DFT-r2SCAN predicts that Pd_Mg in antifluorite magnesium methanide (with 2.5% palladium) has a net spin moment of the cell of 2 μB and a largest spin moment on one atom of 0.395 μB.
DSH gives In substituting for Te in SnTeS4 (Pmn21) (1 in 4) a calculated gap between filled and empty levels of 0.000 eV.
PET-MAD-S 1.6 (machine-learned potential) gives Ga8Ag6Pd2Sr3Ba (Fmm2) a shear modulus (Hill average) of 21.41 GPa, a Young's modulus (Hill average) of 57.49 GPa, a highest zone-centre vibration of the computed cell of 197.2 cm⁻¹, a Poisson's ratio (Hill average) of 0.342, a longitudinal speed of sound in a polycrystal of 3.589 km/s and a transverse speed of sound in a polycrystal of 1.757 km/s.
DD-r2SCANH gives N_P (site 3 of 3) in Al4Ga2P3As3 (Cm) (1-in-6 replacement) a calculated widest gap near the Fermi level of 1.125 eV and a calculated gap between filled and empty levels of 1.125 eV.
DFT (LDA) predicts that As_Se (site 3 of 5) in VMo3Se7Te (Cm) (1-in-28 replacement) has a density of states within about 0.4 eV of the Fermi level of 0.446 states/eV per atom.
DFT-HSE06 predicts that InGa2Al3Sb6 (Pm) has a calculated widest gap near the Fermi level of 1.250 eV and a calculated gap between filled and empty levels of 1.250 eV.
SG4 gives a (1 0 0)-oriented TaTi surface (P4/nmm) (thickness t = 14.7 Å) a work function of 3.51 eV.
MACE-MPA-0 (machine-learned potential) gives InAgTe4 (P-1) a bulk modulus of 26 GPa.
DFT-HSE06 predicts that a (11-20)-oriented AlCdSbSe surface (R3m) (thickness t = 19.5 Å) has a calculated band gap of 1.58 eV.
vdW-DF-C09 gives Cl_C in Sc2MgCSb (P2/m) (1-in-6 replacement) a density of states within about 0.4 eV of the Fermi level of 0.620 states/eV per atom.
DFT-PBEsol gives V_S^× (site 8 of 8) in ordered Cd0.875Hg0.125S (P3m1) (48-atom supercell, referenced to the pure elements) a formation energy of 2.12 eV.
optPBE-vdW gives a (11-20)-oriented Al2GaNi4Y surface (R-3m) (thickness t = 8.0 Å) (remark: doubtful: it includes the strain energy of another functional's geometry) a surface energy of 1.57 J/m².
DFT-HSE06 predicts that S_O (next to 1 Te) in Bi6TeO12 (R-3) (1-in-24 replacement) has a calculated widest gap near the Fermi level of 3.307 eV and a calculated gap between filled and empty levels of 3.307 eV.
MACE-MPA-0 (machine-learned potential) gives a (1 0 1)-oriented ordered Ta0.2Nb0.8Mn surface (P4/mmm) (thickness t = 5.9 Å) a surface energy of 2.65 J/m².
DFT-HSE06 gives a (1 1 0)-oriented PtRhMnMg surface (F-43m) (thickness t = 6.5 Å) a work function of 4.37 eV.
DFT-HSE06 predicts that Ag_Mg (8-fold site) in AuSc5Mg4 (P4/mmm) (1-in-16 replacement) has a density of states within about 0.4 eV of the Fermi level of 0.648 states/eV per atom.
SCAN+rVV10 gives BiMgO3 (R3) a calculated widest gap near the Fermi level of 1.188 eV and a calculated gap between filled and empty levels of 1.188 eV.
PET-OMat-S (machine-learned potential) predicts that Sr_Y (14-fold site) in Rh4ZrY3 (P4/mmm) (1-in-12 replacement) has a substitution energy of 1.46 eV.
DFT-PBEsol predicts that a (0 1 0)-oriented Sn2Si5C surface (Cm) (thickness t = 3.9 Å) has an electron affinity of 4.27 eV.
DFT-PBEsol predicts that LuBiO4 (P2/c) has a bulk modulus of 142 GPa.
DFT-PBEsol gives Zr2Ni4GaSb (P-3m1) (remark: without LO-TO splitting) a highest zone-center phonon of 249 cm⁻¹.
r2SCAN+D3(BJ) gives Hf2TeS3Cl4 (Cm) a volume of 24.3 Å³ per atom.
DFT-HSE06 gives Y4CoIrPd (P2/m) a calculated band gap of 0.00 eV.
vdW-DF predicts that a (11-20)-oriented NbZr3C2N2 surface (R-3m) (thickness t = 6.4 Å) has a density of states within about 0.2 eV of the Fermi level of 0.481 states/eV per atom.